Computed values

Q: What does PBEsol give for a two-dimensional (2D) nanosheet of titanium(IV) selenide?
A: The DOS near E_F (about ±0.2 eV) is 0.310 states/eV per atom.

Task: estimate the PBE+D3(BJ) result for TaMoSe4 [No. 187] (+3% axial strain in the [11-20] direction).
Answer: DOS near E_F (about ±0.2 eV) 0.435 states/eV per atom

Task: estimate the r²SCAN result for ZnGa2 [No. 123] (remark: doubtful).
Answer: DOS near E_F (about ±0.2 eV) 0.285 states/eV per atom and mean Fermi velocity ⟨v_F⟩ 13.40 10⁵ m/s

Q: What does PBE give for PbSi2C2Sn [No. 44]?
A: The DOS near E_F (about ±0.2 eV) is 0.193 states/eV per atom.

Task: estimate the PBE result for Mg2AsH [No. 123].
Answer: DOS near E_F (about ±0.2 eV) 0.089 states/eV per atom, VRH shear modulus G 38.96 GPa, Hill-averaged Young's modulus 95.54 GPa, elastic modulus C11 112.9 GPa, elastic modulus C12 45.81 GPa and elastic modulus C13 15.10 GPa

Q: What does LDA give for HfSSe [No. 186] (at 1 GPa)?
A: The DOS near E_F (about ±0.2 eV) is 0.174 states/eV per atom.

Q: What does PBE give for BaCaVO4 [No. 107]?
A: The DOS near E_F (about ±0.2 eV) is 0.354 states/eV per atom, the spin polarization ratio near the Fermi energy is 83.50 % and the maximum local spin moment is 0.736 μB.

Task: estimate the LDA result for ordered ReS1.5Se0.5 [No. 156] (at 1.5 GPa).
Answer: DOS near E_F (about ±0.2 eV) 0.874 states/eV per atom

Task: estimate the r²SCAN result for AgCuSn [No. 107].
Answer: DOS near E_F (about ±0.2 eV) 0.287 states/eV per atom and mean Fermi velocity ⟨v_F⟩ 10.66 10⁵ m/s

Task: estimate the r²SCAN result for fcc scandium(II) hydride.
Answer: DOS near E_F (about ±0.2 eV) 0.223 states/eV per atom and mean Fermi velocity ⟨v_F⟩ 5.921 10⁵ m/s

Q: What does PBEsol give for LaBiFe2O6 [No. 155] (NM calculation)?
A: The DOS near E_F (about ±0.2 eV) is 1.205 states/eV per atom and the energy difference E − E(FM start) is 379.2 meV per Fe atom.

Task: estimate the LDA result for BAl2N2As [No. 119].
Answer: DOS near E_F (about ±0.2 eV) 0.299 states/eV per atom

Q: What does PBE give for Ni2RhAl3 [No. 123]?
A: The DOS near E_F (about ±0.2 eV) is 0.389 states/eV per atom, the VRH shear modulus G is 80.30 GPa, the Hill-averaged Young's modulus is 208.2 GPa, the elastic modulus C11 is 246.9 GPa, the elastic modulus C12 is 125.1 GPa and the elastic modulus C13 is 141.5 GPa.

Task: estimate the r²SCAN result for HfZr2MoC2N2 [No. 8] (+2.25% biaxial strain parallel to (001)).
Answer: DOS near E_F (about ±0.2 eV) 0.442 states/eV per atom, strain energy 14.87 meV atom⁻¹ and average in-plane stress (tensile positive) 8.054 GPa

Task: estimate the PBE result for CuZn3O4 [No. 8].
Answer: DOS near E_F (about ±0.2 eV) 0.387 states/eV per atom, spin polarization ratio near the Fermi energy -70.10 % and maximum local spin moment 0.564 μB

Q: What does PBEsol give for Ge3Si2C3 [No. 6] (+0.8% biaxial strain parallel to (100))?
A: The DOS near E_F (about ±0.2 eV) is 0.060 states/eV per atom, the strain energy is 1.098 meV atom⁻¹ and the average in-plane stress (tensile positive) is 1.867 GPa.